Relaxed structures from a DFT study of W5Si3 (I4/mcm); W5Si3-type structure, in tension along [110]

They can include metastable forms, forms that only their symmetry keeps from distorting, and reference structures, such as a clean host or a free molecule. Many lattices were held, and may come from another functional.

The crystal (W5Si3), relaxed in r2SCAN with its tensile strain held at 1% and its other strains free:
{"group": "Fmmm", "cell": {"a": 4.925, "b": 13.557, "c": 13.732}, "sites": [["Si", "8f", 0.25, 0.25, 0.25], ["Si", "8h", 0, 0.168, 0], ["Si", "8i", 0, 0, 0.3323], ["W", "8g", 0.25, 0, 0], ["W", "16m", 0, 0.1002, 0.1758], ["W", "16m", 0, 0.1761, 0.3996]]}

The crystal (W5Si3), relaxed in r2SCAN with its tensile strain held at 2.5% and its other strains free:
{"group": "Fmmm", "cell": {"a": 4.906, "b": 13.501, "c": 13.936}, "sites": [["Si", "8f", 0.25, 0.25, 0.25], ["Si", "8h", 0, 0.1683, 0], ["Si", "8i", 0, 0, 0.3325], ["W", "8g", 0.25, 0, 0.5], ["W", "16m", 0, 0.0999, 0.1756], ["W", "16m", 0, 0.1764, 0.3997]]}

The crystal (W5Si3), relaxed in r2SCAN with its tensile strain held at 5% and its other strains free:
{"group": "Fmmm", "cell": {"a": 4.876, "b": 13.412, "c": 14.276}, "sites": [["Si", "8f", 0.25, 0.25, 0.25], ["Si", "8h", 0, 0.1691, 0], ["Si", "8i", 0, 0, 0.3327], ["W", "8g", 0.2498, 0, 0], ["W", "16m", 0, 0.0995, 0.1751], ["W", "16m", 0, 0.1764, 0.3997]]}

The crystal (W5Si3), relaxed in r2SCAN with its tensile strain held at 7.5% and its other strains free:
{"group": "Fmmm", "cell": {"a": 4.847, "b": 13.321, "c": 14.616}, "sites": [["Si", "8f", 0.25, 0.25, 0.25], ["Si", "8h", 0, 0.1703, 0], ["Si", "8i", 0, 0, 0.3327], ["W", "8g", 0.2497, 0, 0], ["W", "16m", 0, 0.0993, 0.1746], ["W", "16m", 0, 0.1764, 0.3997]]}

The crystal (W5Si3), relaxed in r2SCAN with its tensile strain held at 10% and its other strains free:
{"group": "Fmmm", "cell": {"a": 4.821, "b": 13.223, "c": 14.956}, "sites": [["Si", "8f", 0.25, 0.25, 0.25], ["Si", "8h", 0, 0.1713, 0], ["Si", "8i", 0, 0, 0.3324], ["W", "8g", 0.2495, 0, 0], ["W", "16m", 0, 0.0996, 0.1738], ["W", "16m", 0, 0.1762, 0.4001]]}

The crystal (W5Si3), relaxed in r2SCAN with its tensile strain held at 12.5% and its other strains free:
{"group": "Fmmm", "cell": {"a": 4.793, "b": 13.139, "c": 15.295}, "sites": [["Si", "8f", 0.25, 0.25, 0.25], ["Si", "8h", 0, 0.1719, 0], ["Si", "8i", 0, 0, 0.3321], ["W", "8g", 0.2495, 0, 0], ["W", "16m", 0, 0.1001, 0.1728], ["W", "16m", 0, 0.176, 0.4015]]}

The crystal (W5Si3), relaxed in r2SCAN with its tensile strain held at 17.5% and its other strains free:
{"group": "Fmmm", "cell": {"a": 4.745, "b": 12.967, "c": 15.975}, "sites": [["Si", "8f", 0.25, 0.25, 0.25], ["Si", "8h", 0, 0.1728, 0], ["Si", "8i", 0, 0, 0.3323], ["W", "8g", 0.25, 0, 0], ["W", "16m", 0, 0.1014, 0.1691], ["W", "16m", 0, 0.1754, 0.4052]]}

The crystal (W5Si3), relaxed in r2SCAN with its tensile strain held at 20% and its other strains free:
{"group": "Fmmm", "cell": {"a": 4.736, "b": 12.872, "c": 16.315}, "sites": [["Si", "8f", 0.25, 0.25, 0.25], ["Si", "8h", 0, 0.1728, 0], ["Si", "8i", 0, 0, 0.3359], ["W", "8g", 0.2498, 0, 0.5], ["W", "16m", 0, 0.103, 0.1647], ["W", "16m", 0, 0.1755, 0.4073]]}

The crystal (W5Si3), relaxed in r2SCAN with its tensile strain held at 15% and its other strains free:
{"group": "Fmmm", "cell": {"a": 4.768, "b": 13.05, "c": 15.635}, "sites": [["Si", "8f", 0.25, 0.25, 0.25], ["Si", "8h", 0, 0.1725, 0], ["Si", "8i", 0, 0, 0.3321], ["W", "8g", 0.2496, 0, 0], ["W", "16m", 0, 0.1008, 0.1709], ["W", "16m", 0, 0.1755, 0.4033]]}

The crystal (W5Si3), relaxed in PBEsol with its tensile strain held at 1% and its other strains free:
{"group": "Fmmm", "cell": {"a": 4.914, "b": 13.536, "c": 13.711}, "sites": [["Si", "8f", 0.25, 0.25, 0.25], ["Si", "8h", 0, 0.1683, 0], ["Si", "8i", 0, 0, 0.3319], ["W", "8g", 0.2499, 0, 0.5], ["W", "16m", 0, 0.1001, 0.1753], ["W", "16m", 0, 0.1758, 0.3998]]}

The crystal (W5Si3), relaxed in PBEsol with its tensile strain held at 2.5% and its other strains free:
{"group": "Fmmm", "cell": {"a": 4.895, "b": 13.478, "c": 13.914}, "sites": [["Si", "8f", 0.25, 0.25, 0.25], ["Si", "8h", 0, 0.1685, 0], ["Si", "8i", 0, 0, 0.332], ["W", "8g", 0.2499, 0, 0.5], ["W", "16m", 0, 0.0998, 0.175], ["W", "16m", 0, 0.176, 0.3999]]}

The crystal (W5Si3), relaxed in PBEsol with its tensile strain held at 5% and its other strains free:
{"group": "Fmmm", "cell": {"a": 4.864, "b": 13.385, "c": 14.254}, "sites": [["Si", "8f", 0.25, 0.25, 0.25], ["Si", "8h", 0, 0.1691, 0], ["Si", "8i", 0, 0, 0.332], ["W", "8g", 0.2499, 0, 0.5], ["W", "16m", 0, 0.0996, 0.1745], ["W", "16m", 0, 0.1762, 0.4001]]}

The crystal (W5Si3), relaxed in PBEsol with its tensile strain held at 7.5% and its other strains free:
{"group": "Fmmm", "cell": {"a": 4.836, "b": 13.293, "c": 14.593}, "sites": [["Si", "8f", 0.25, 0.25, 0.25], ["Si", "8h", 0, 0.1701, 0], ["Si", "8i", 0, 0, 0.3318], ["W", "8g", 0.25, 0, 0.5], ["W", "16m", 0, 0.0995, 0.1738], ["W", "16m", 0, 0.1761, 0.4004]]}

The crystal (W5Si3), relaxed in PBEsol with its tensile strain held at 10% and its other strains free:
{"group": "Fmmm", "cell": {"a": 4.81, "b": 13.195, "c": 14.933}, "sites": [["Si", "8f", 0.25, 0.25, 0.25], ["Si", "8h", 0, 0.1711, 0], ["Si", "8i", 0, 0, 0.3313], ["W", "8g", 0.2499, 0, 0], ["W", "16m", 0, 0.0997, 0.173], ["W", "16m", 0, 0.1759, 0.4007]]}

The crystal (W5Si3), relaxed in PBEsol with its tensile strain held at 12.5% and its other strains free:
{"group": "Fmmm", "cell": {"a": 4.782, "b": 13.107, "c": 15.272}, "sites": [["Si", "8f", 0.25, 0.25, 0.25], ["Si", "8h", 0, 0.1716, 0], ["Si", "8i", 0, 0, 0.3307], ["W", "8g", 0.25, 0, 0], ["W", "16m", 0, 0.1003, 0.1719], ["W", "16m", 0, 0.1756, 0.4022]]}

The crystal (W5Si3), relaxed in PBEsol with its tensile strain held at 20% and its other strains free:
{"group": "Fmmm", "cell": {"a": 4.723, "b": 12.821, "c": 16.29}, "sites": [["Si", "8f", 0.25, 0.25, 0.25], ["Si", "8h", 0, 0.173, 0], ["Si", "8i", 0, 0, 0.3297], ["W", "8g", 0.2493, 0, 0.5], ["W", "16m", 0, 0.103, 0.165], ["W", "16m", 0, 0.1746, 0.4071]]}

The crystal (W5Si3), relaxed in PBEsol with its tensile strain held at 15% and its other strains free:
{"group": "Fmmm", "cell": {"a": 4.757, "b": 13.016, "c": 15.611}, "sites": [["Si", "8f", 0.25, 0.25, 0.25], ["Si", "8h", 0, 0.1722, 0], ["Si", "8i", 0, 0, 0.3299], ["W", "8g", 0.2499, 0, 0.5], ["W", "16m", 0, 0.101, 0.1702], ["W", "16m", 0, 0.1752, 0.4037]]}

The crystal (W5Si3), relaxed in PBEsol with its tensile strain held at 17.5% and its other strains free:
{"group": "Fmmm", "cell": {"a": 4.736, "b": 12.924, "c": 15.951}, "sites": [["Si", "8f", 0.25, 0.25, 0.25], ["Si", "8h", 0, 0.1725, 0], ["Si", "8i", 0, 0, 0.3299], ["W", "8g", 0.2495, 0, 0.5], ["W", "16m", 0, 0.1018, 0.1681], ["W", "16m", 0, 0.175, 0.4055]]}

The crystal (W5Si3), relaxed in RPBE with its tensile strain held at 1% and its other strains free:
{"group": "Fmmm", "cell": {"a": 4.983, "b": 13.684, "c": 13.861}, "sites": [["Si", "8f", 0.25, 0.25, 0.25], ["Si", "8h", 0, 0.1681, 0.5], ["Si", "8i", 0, 0, 0.1679], ["W", "8g", 0.25, 0, 0], ["W", "16m", 0, 0.1002, 0.3245], ["W", "16m", 0, 0.1759, 0.1003]]}

The crystal (W5Si3), relaxed in RPBE with its tensile strain held at 2.5% and its other strains free:
{"group": "Fmmm", "cell": {"a": 4.963, "b": 13.627, "c": 14.067}, "sites": [["Si", "8f", 0.25, 0.25, 0.25], ["Si", "8h", 0, 0.1683, 0.5], ["Si", "8i", 0, 0, 0.1677], ["W", "8g", 0.25, 0, 0], ["W", "16m", 0, 0.0999, 0.3248], ["W", "16m", 0, 0.1761, 0.1002]]}

The crystal (W5Si3), relaxed in RPBE with its tensile strain held at 5% and its other strains free:
{"group": "Fmmm", "cell": {"a": 4.933, "b": 13.533, "c": 14.41}, "sites": [["Si", "8f", 0.25, 0.25, 0.25], ["Si", "8h", 0, 0.169, 0.5], ["Si", "8i", 0, 0, 0.1676], ["W", "8g", 0.2499, 0, 0.5], ["W", "16m", 0, 0.0996, 0.3253], ["W", "16m", 0, 0.1763, 0.1]]}

The crystal (W5Si3), relaxed in RPBE with its tensile strain held at 7.5% and its other strains free:
{"group": "Fmmm", "cell": {"a": 4.903, "b": 13.441, "c": 14.753}, "sites": [["Si", "8f", 0.25, 0.25, 0.25], ["Si", "8h", 0, 0.1701, 0.5], ["Si", "8i", 0, 0, 0.1678], ["W", "8g", 0.2497, 0, 0.5], ["W", "16m", 0, 0.0995, 0.326], ["W", "16m", 0, 0.1761, 0.0998]]}

The crystal (W5Si3), relaxed in RPBE with its tensile strain held at 10% and its other strains free:
{"group": "Fmmm", "cell": {"a": 4.876, "b": 13.345, "c": 15.096}, "sites": [["Si", "8f", 0.25, 0.25, 0.25], ["Si", "8h", 0, 0.171, 0.5], ["Si", "8i", 0, 0, 0.1681], ["W", "8g", 0.2495, 0, 0.5], ["W", "16m", 0, 0.0997, 0.3267], ["W", "16m", 0, 0.176, 0.0993]]}

The crystal (W5Si3), relaxed in RPBE with its tensile strain held at 12.5% and its other strains free:
{"group": "Fmmm", "cell": {"a": 4.847, "b": 13.254, "c": 15.439}, "sites": [["Si", "8f", 0.25, 0.25, 0.25], ["Si", "8h", 0, 0.1715, 0.5], ["Si", "8i", 0, 0, 0.1687], ["W", "8g", 0.2496, 0, 0.5], ["W", "16m", 0, 0.1004, 0.3276], ["W", "16m", 0, 0.1758, 0.0979]]}

The crystal (W5Si3), relaxed in RPBE with its tensile strain held at 17.5% and its other strains free:
{"group": "Fmmm", "cell": {"a": 4.795, "b": 13.087, "c": 16.125}, "sites": [["Si", "8f", 0.25, 0.25, 0.25], ["Si", "8h", 0, 0.1725, 0.5], ["Si", "8i", 0, 0, 0.1691], ["W", "8g", 0.25, 0, 0], ["W", "16m", 0, 0.1015, 0.3308], ["W", "16m", 0, 0.1749, 0.0943]]}

The crystal (W5Si3), relaxed in RPBE with its tensile strain held at 20% and its other strains free:
{"group": "Fmmm", "cell": {"a": 4.785, "b": 12.986, "c": 16.468}, "sites": [["Si", "8f", 0.25, 0.25, 0.25], ["Si", "8h", 0, 0.1725, 0.5], ["Si", "8i", 0, 0, 0.1671], ["W", "8g", 0.2497, 0, 0], ["W", "16m", 0, 0.1028, 0.3342], ["W", "16m", 0, 0.1752, 0.0928]]}

The crystal (W5Si3), relaxed in RPBE with its tensile strain held at 15% and its other strains free:
{"group": "Fmmm", "cell": {"a": 4.819, "b": 13.171, "c": 15.782}, "sites": [["Si", "8f", 0.25, 0.25, 0.25], ["Si", "8h", 0, 0.1721, 0.5], ["Si", "8i", 0, 0, 0.1688], ["W", "8g", 0.2497, 0, 0.5], ["W", "16m", 0, 0.1009, 0.3292], ["W", "16m", 0, 0.1753, 0.0962]]}
